According to LDA, Ga₃InSe₄ (space group P3m1) has a formation energy of -0.5 eV per atom.

According to revPBE, Fe4SbP (space group P4mm) (remark: doubtful: it includes the strain energy of another functional's geometry) has a formation energy of 0.0 eV per atom.

At the PBE level, Al₂AsB₂N₃ (space group Pmm2) shows a formation energy of -0.5 eV per atom.

At the r2SCAN+rVV10 level, HfLa₂N₂S₂ (space group P-6m2) (remark: doubtful: it includes the strain energy of another functional's geometry) shows a formation energy of -1.7 eV per atom.

According to PBEsol, O₃Sc₂ (space group R-3) has a formation energy of -3.6 eV per atom. As measured, O3Sc2 (C-type, Ia-3) has a formation enthalpy of -1906 kJ/mol.

At the RPBE level, O₈Ti₃W (space group Cmmm) shows a formation energy of -2.6 eV per atom.

According to MS2, CsMnP (space group P4/nmm) (spins ferromagnetic) (remark: doubtful: it includes the strain energy of another functional's geometry) has a formation energy of -0.3 eV per atom.

According to PET-OMAD-S (machine-learned potential), YAl4N5 (space group Immm) has a formation energy of -1.3 eV per atom.